First-principles data

Calculations on Ir solute in niobium in No. 229 with optB86b-vdW on r2SCAN geometries (remark: the same calculation in r2SCAN missed its lab check on differences between solutes) yield an equilibrium activation enthalpy of vacancy-assisted diffusion, with its most stable site as the zero of energy of 4.43 eV. Calculations on the removal of one surface atom as Ge(g) on Ge(110), with one H on each top Ge atom, after adsorbing 4.4 O per nm² (1.36 nm² cell) with HSE06//r2SCAN+rVV10 (remark: not checked against measurements; an upper bound) yield a ΔE_removal at the most favorable site found, with any ligands drawn from the surface of 6.64 eV. With rev-vdW-DF2, we obtain for the band of the antisymmetric C-H stretch of CH3 bonded to C (the highest in wavenumber of 3 such; 2 modes per cell) at the reacting site after the step ZnEt2 → ZnEt* + Et* on adsorbate-free Rh(111) (1.0 nm² cell) (remark: such values missed their lab check in r2SCAN+rVV10; the product may have lower forms) a harmonic freq. (intensity-weighted avg.) of 2964 1/cm. Calculations on a suspended 0.82 nm diameter [10-10]-oriented nanowire of ditantalum nitride in No. 164 (21 atoms per repeat, as Ta14N7) with RPBE on rescaled r2SCAN geometries (remark: another spin state competes) yield a Fermi-level DOS per atom of 0.717 states/(eV atom). Calculations on the gas-phase dissociative electron attachment e⁻ + Ni(OH)(iPr-amd) → Ni(iPr-amd)⁻ (rearranged) + OH (iPr-amd: N,N'-diisopropylacetamidinato) with r2SCAN-D4//ωB97X-D3(BJ) (remark: not checked against measurements; lacks the spin-orbit correction) yield a thermodynamic threshold energy at 0 K of 3.55 eV. Calculations on an H at an O vacancy site in amorphous In Sn oxide with In and Sn in the atomic ratio 9:1 (mean over sites) with HISS (remark: a learned potential made the glass; not checked against measurements) yield a reaction energy per H for filling the vacancy from H2 gas (negative = favorable), charge state 0 when empty and +1 when filled, Fermi level at the CBM of -0.69 eV and a reaction energy per H for filling the vacancy from H2 gas (negative = favorable), charge state +2 when empty and +1 when filled, Fermi level at the CBM of -0.39 eV. With HSE06 hybrid DFT, we obtain for interstitial H in amorphous In-Ga-Zn-O with an In:Ga:Zn atomic ratio of 4:1:1 (mean over 3 sites with 2 In around the hydroxyl's O, Fermi level at the conduction band minimum, against ½H2) (remark: a learned potential made the glass; not checked against measurements) a defect formation energy, q = +1 of -1.32 eV. Calculations on Ga on Zn's site next to Li on Zn's site in InGaZnO4 in P2/m (Ga and Zn ordered in rows, charge +1, spin 1/2, about C1 symmetry, nucleus: Ga with 5 O at 1.87 to 2.12 Å, 1.92 Å from the atom with the most spin) with HSE06 hybrid DFT (remark: the isotropic part lacks core polarization) yield a gallium-69 contact hyperfine constant of -81.5 MHz and a Ga-69 dipolar hyperfine constant A_dip (A∥ = A_iso + 2A_dip) of -1.21 MHz. Calculations on the reaction Ti-O + H2 → Ti-H + H-O of one molecule with one Ti-O bond in non-crystalline SrTiO3 (at one 1.84 Å bond picked for a low product, with the attacked Ti bonded to 5 O, and the leaving O to 1 Ti and 4 Sr at angles of 89°, 95°, 105° and 159° to the bond, before the molecule comes) with r2SCAN+rVV10 (remark: a learned potential made the glass) yield an attacked-Ti Bader charge of 2.22 e and a leaving O Bader charge of -1.30 e. Calculations on a C atom (in C9H21O3Ti; bonded to H, O and 2 C; one of 3 alike) of the adsorbed product of the step O-H* + Ti(OiPr)4 → O-Ti(OiPr)3* + iPrOH on hydroxylated monoclinic ZrO2(001), with 7.5 bridging OH per nm² (coverage 0.93 per nm²) with r2SCAN ΔSCF on r2SCAN+rVV10 geometries (remark: not checked against measurements; the product may have lower forms) yield a core-level C 1s binding-energy shift (relative to C bonded to H, O and 2 C in gaseous Ti(OiPr)4) of -0.40 eV, an initial-state part of the C 1s shift (relative to C bonded to H, O and 2 C in gaseous Ti(OiPr)4) of 0.56 eV and a final-state (screening) part of the C 1s shift (relative to C bonded to H, O and 2 C in gaseous Ti(OiPr)4) of -0.96 eV. Calculations on the encounter complex in the gas-phase protolytic reaction of AlH(CH3)2 with CH3CH2OH yielding AlH(CH3CH2O)(CH3) and CH4 (singlet) with ωB97M-V//ωB97X-D3(BJ) (remark: not checked against measurements) yield a H(298 K) − ΣH(free reactants, 298 K) of -86.5 kJ mol⁻¹. With r2SCAN+rVV10 with HSE06 band edges + a hydrogenic model with r2SCAN's band mass, we obtain for K_i in 2H-molybdenum diselenide (in the growth that favours it most, with chemical potentials relative to the elements of -1.52 eV for K) (remark: a lower state may be missing; not converged with the cell's size; not checked against measurements) a defect formation energy ΔH_D,q (q = 0, E_F = E_V) of 3.06 eV. With DFT-LDA, we obtain for wurtzite AlN with Ca on 16.7% of the cation sites and Ti on 16.7% of the cation sites ((0001) film at -3% biaxial strain, one quasi-random Al32Ca8Ti8N48 cell, lowest unconstrained path found for polarization reversal in 48 formula units) (remark: not checked against measurements) a polarization reversal barrier of 62.4 meV per formula unit. With PBEsol on HSE06 geometries, we obtain for the Al_La-Y_La associate in hexagonal lanthanum oxide in No. 164 (charge -1, spin 1/2, about Cs symmetry, nucleus: Al with 4 O at 1.78 to 1.82 Å, 1 Y at 3.19 Å and 2 La at 3.24 Å, part of the defect, 3.19 Å from the atom with the most spin) a ²⁷Al quadrupolar coupling constant of 8.53 MHz and an atomic spin population (Voronoi partitioning) of 0.004 electrons. With DFT-LDA, we obtain for perovskite SrZrO3 with 2 Nb substituting for Zr and 1 Sr vacancy per 8 formula units (lowest arrangement found, stress-free, space group P1, pseudocubic axes a ≤ b ≤ c) (remark: not checked against measurements; the cell is polar, so this may be a frozen ferroelectric's response; includes local shifts around the defects) a P_ionic from formal oxidation states of 5.3 μC/cm2. With LAK on r2SCAN+rVV10 geometries, we obtain for 2H-MoSe2 (space group P63/mmc) with Sn replacing 4.17% of the Mo atoms (6.7×10²⁰ cm⁻³) (bulk layered crystal, periodic array of neutral dopants, at the undoped r2SCAN+rVV10 lattice, no spin-orbit coupling) (remark: not checked against measurements) a lowest majority-spin CBM sublevel shift (doped minus undoped) of -0.326 eV, a majority-spin spectral weight of the lowest CBM sublevel of 11 %, a 2nd-lowest majority-spin CBM sublevel shift (doped minus undoped) of -0.091 eV, a majority-spin weight of the second-lowest level split from the CBM of 50 %, an energy shift with doping of the third-lowest level split from the conduction band edge (majority spin) of 0.168 eV and a spectral weight of the third-lowest CBM-derived level (majority spin) of 17 %. With r2SCAN on r2SCAN+rVV10 geometries, we obtain for reacted H2O2 (split into O (on Ti) and H2O (with no bond to the surface)) on (111)-oriented TiN with one NH on every N site of the next growth layer (coverage 1.08 per nm²) (remark: an idealized termination; other products may be lower) a Φ (with adsorbate) of 3.56 eV. With r2SCAN ΔSCF, we obtain for the Be_B-V_As associate in cubic boron arsenide in No. 216 (charge 0, atom: As with 3 B at 2.06 to 2.09 Å and 1 Be at 2.18 Å, 2.2 Å from the defect) (remark: such values missed their lab check; one k-point can split like atoms by about 0.3 eV) an As 3d core-electron binding energy shift (ΔCEBE) relative to the pristine lattice of -0.64 eV, an initial-state component of the arsenic 3d XPS chemical shift, referenced to the defect-free host of -0.64 eV and a screening contribution to the As 3d binding-energy shift with respect to the pristine crystal of 0.00 eV. Calculations on the attack of the F⁻ ion on Si(SiH3)3–Br (a cluster mimicking halogen-etched silicon) with Si–Br bond cleavage under aqueous conditions (no further explicit waters, etchant at 1 mol/L, direct path with no adduct) with PBE0-D3(BJ)/SMD//B3LYP-D4 (remark: this method missed its lab check; no saddle was found, so a constrained structure stands in for it; with so few waters the separated reactants lie too high, so the etchant seems too reactive) yield a Gibbs energy of activation Δ‡G at 25 °C referenced to the separated reactants (Si–F bond making, Si–Br bond breaking) of 22.9 kJ mol⁻¹. With r2SCAN+rVV10, we obtain for a surface Cu atom (bonded to H and 7 Cu, and to Si of the adsorbate; 0.1 Å above the adsorbate-free surface's top heavy atom; one of 3 alike) beside the adsorbed product of the step SiH4 → SiH3* + H* on adsorbate-free Cu(110) (coverage 0.93 per nm²) (remark: the product may have lower forms) a bonded Cu–H distance of 1.67 Å, a length of the shortest copper–copper bond of 2.46 Å, a largest bonded Cu–Cu distance of 2.56 Å and a d(Cu–Si_ads) of 2.36 Å. With r2SCAN meta-GGA, we obtain for Ga-site Sn with added H close to the a-HfO2/a-InGaZnO4 interface (1.2 Å into the amorphous InGaZnO4 from interface 1) (remark: one site in one model; one charge is only metastable; the glass itself may hold the carrier; includes a wider rearrangement of the stack; an unsure charge correction; the same calculation in HSE06 missed its lab check) a thermodynamic charge-state transition energy (+2/0) measured from the valence band top of amorphous InGaZnO4 of 2.47 eV. Calculations on an Al atom (bonded to 3 N, and to Ir of the surface) of intact adsorbed Al(NMe2)3 on adsorbate-free Ir(111) (coverage 0.98 per nm²) with RPBE ΔSCF on r2SCAN+rVV10 geometries (remark: its lab check passed, but had no case like this; its calibration, in a metal, may not carry over) yield an Al 2p3/2 binding energy (referenced to the Fermi level, calibrated to one measured line) of 72.52 eV. With LAK with a full core hole on r2SCAN geometries, we obtain for an O atom (neighbours Zn at 1.91 Å (which has 4 O), Zn at 1.94 Å (4 O), Zn at 1.97 Å (4 O), Zn at 2.01 Å (4 O)) in amorphous indium zinc oxide with an atomic In:Zn ratio of 1:2 (defect-free, quenched sample 2, 1 eV broadening, energy scale calibrated to ZnO's measured peak) (remark: not checked against measurements; a learned potential made the glass) an O K-edge XAS peak cross-section (1st of 2 peaks) of 1.38 Mb and an O K-edge absorption cross section at the 2nd of 2 peaks of 0.49 Mb. With r2SCAN-D4//rev-vdW-DF2, we obtain for solid Ni(C9H21Si2)2 (C9H21Si2 has SMILES C[Si](C)(C)C=C[CH-][Si](C)(C)C) (molecular crystal, space group P21/c, 4 formula units per primitive cell, an ordered model of a disordered crystal) (remark: the same calculation in rev-vdW-DF2 missed its lab check on differences between like compounds) a static energy of sublimation ΔE_sub, phonons and molecular vibrations excluded of 110.9 kJ mol⁻¹, a subl. enthalpy (298 K, ΔE_static − 2RT approximation) of 105.9 kJ mol⁻¹ and a D4 London dispersion contribution to the sublimation energy (no vibrations) of 83.3 kJ mol⁻¹. Calculations on an O atom (bonded to 2 Si at 1.61 to 1.62 Å with an angle of 142°; 4.8 Å from the defect's centre; 1.1 Å into the amorphous SiO2 from the Si0.75Ge0.25/SiO2 interface at the channel's upper face) at a Si vacancy with added 3 H (charge +1; 2.9 Å into the Si0.75Ge0.25 from the Si0.75Ge0.25/SiO2 interface at the channel's upper face) in a stack of HfO2/SiO2 on strained Si0.75Ge0.25(001) lattice-matched in plane to Si with HSE06 ΔSCF (remark: atoms' shifts narrowly missed their lab check; one small model of the interface; the alloy is an ordered stand-in) yield an O 1s binding energy shift with respect to the average peak position within the amorphous SiO2 on top of the channel without the defect of -0.41 eV. Calculations on B diffusion in bulk W with r2SCAN meta-GGA (remark: this method missed its lab check) yield a Q (formation + migration) of 1.70 eV. With HSE06 hybrid DFT, we obtain for Se on N's site in wurtzite AlN in P63mc (charge 0, spin 1/2, about Cs symmetry, nucleus: N with 4 Al at 1.88 to 1.89 Å, 1.89 Å from the atom with the most spin) a ¹⁴N isotropic hyperfine coupling constant of 24.9 MHz, a nitrogen-14 anisotropic hyperfine parameter (A∥ − a)/2 of 1.27 MHz, a quadrupolar coupling constant C_Q for nitrogen-14 of -0.46 MHz, a η of 0.16, an atomic spin population (Voronoi partitioning) of 0.036 electrons and a s-projected spin magnetization within the atom's PAW sphere of 0.008 electrons. Calculations on interstitial Co in rhombohedral Bi2Te3 in R-3m (in the growth that favours it most, with chemical potentials relative to the elements of 0 eV for Co) with r2SCAN+rVV10 with HSE06 band edges (remark: a lower state may be missing; the defect may not keep this charge in a larger cell; not checked against measurements) yield a defect formation energy ΔH_D,q (q = +4, E_F = E_V) of 1.25 eV. Calculations on an O atom (bonded to 1 Ga and 3 Zn; 2.95 Å from the defect) at an O vacancy holding one H (charge -1; as H on metal; the missing O was bonded to 2 Ga and 1 Zn; nearest metals Ga at 1.5 Å, Ga at 1.6 Å, Zn at 2.0 Å, Ga at 3.5 Å and Zn at 3.5 Å) in amorphous InGaZnO_x (In/Ga/Zn molar ratio 1/3/2) with HSE06 on r2SCAN geometries (remark: such values missed their lab check; a learned potential made the glass; metals trap two of the electrons, and in HSE06 such forms are almost never as stable as charge +1; the sign means little, as η is near 1) yield an oxygen-17 quadrupolar coupling C_Q of 3.51 MHz. With transition-state theory with Eckart tunneling on PW6B95-D3(BJ)//ωB97X-D3(BJ), we obtain for the gas-phase protolysis Ta((CH3)3CN)(N(CH3)2)3 + (CH3)3CNH2 → Ta((CH3)3CNH)((CH3)3CN)(N(CH3)2)2 + HN(CH3)2 (remark: the same calculation in ωB97M-V missed its lab check on rates) a base-10 logarithm of the limiting high-pressure rate constant k_∞ in cm³ molecule⁻¹ s⁻¹ at 100 °C of -18.4, a base-10 logarithm of the limiting high-pressure rate constant k_∞ in cm³ molecule⁻¹ s⁻¹ at 200 °C of -18.0, a base-10 logarithm of the limiting high-pressure rate constant k_∞ in cm³ molecule⁻¹ s⁻¹ at 300 °C of -17.6 and a base-10 logarithm of the limiting high-pressure rate constant k_∞ in cm³ molecule⁻¹ s⁻¹ at 400 °C of -17.4. With HSE06 on r2SCAN geometries, we obtain for an O atom (bonded to 3 Ga; 2.57 Å from the defect) at an O vacancy (charge 0; the missing O was bonded to 3 Ga; nearest metals Ga at 2.1 Å, Ga at 2.1 Å, Ga at 2.3 Å, Ga at 3.0 Å and Ga at 3.2 Å) in amorphous Ga2O3 (a-Ga2O3) (remark: such values missed their lab check; a learned potential made the glass) an oxygen-17 quadrupolar coupling C_Q of 7.30 MHz. Calculations on the band of the torsion of OH bonded to Hf (one mode per cell) at the reacting site before the step Hf-O-H* + SiMe3(NMe2) → Hf-O-SiMe3* + HNMe2 (earlier: HfCl4 binds at O-H and loses Cl as HCl, then H2O replaces the grafted group's Cl with OH, releasing HCl (three times)) on OH-terminated α-cristobalite SiO2(101) with 4.9 single Si-OH groups per nm² (1.6 nm² cell) with DFT (PBEsol) (remark: such values missed their lab check in r2SCAN+rVV10; less sure, as it couples to atoms that were held) yield a harmonic vibrational wavenumber ν̃ of 439 1/cm.